| Formula | Case | Functional | Remark | Result |
|---|---|---|---|---|
| neutral Rh atom interacting with a neutral Cd atom in vacuum | collision: head-on, energy: CM frame, electronic state: lowest found | scalar-relativistic ωB97M-V | not checked against measurements | distance of closest approach r0 at E = 1 eV 2.062 Å; distance of closest approach r0 at E = 3 eV 1.935 Å; distance of closest approach r0 at E = 10 eV 1.721 Å; distance of closest approach r0 at E = 30 eV 1.480 Å; distance of closest approach r0 at E = 100 eV 1.197 Å; distance of closest approach r0 at E = 300 eV 0.940 Å |
| neutral Mn atom interacting with a neutral Ta atom in vacuum | collision: head-on, energy: CM frame, electronic state: lowest found | scalar-relativistic PBE0 | not checked against measurements | distance of closest approach r0 at E = 300 eV 0.834 Å; distance of closest approach r0 at E = 1000 eV 0.631 Å; distance of closest approach r0 at E = 3000 eV 0.4563 Å |
| neutral B atom interacting with a neutral Zr atom in vacuum | collision: head-on, energy: CM frame, electronic state: lowest found | scalar-relativistic LDA | not checked against measurements | distance of closest approach r0 at E = 1 eV 1.402 Å; distance of closest approach r0 at E = 3 eV 1.339 Å; distance of closest approach r0 at E = 10 eV 1.200 Å; distance of closest approach r0 at E = 30 eV 1.018 Å; distance of closest approach r0 at E = 100 eV 0.791 Å; distance of closest approach r0 at E = 300 eV 0.574 Å |
| neutral K atom interacting with a neutral Ge atom in vacuum | collision: head-on, energy: CM frame, electronic state: lowest found | scalar-relativistic r2SCAN | not checked against measurements | distance of closest approach r0 at E = 1000 eV 0.523 Å; distance of closest approach r0 at E = 3000 eV 0.3513 Å |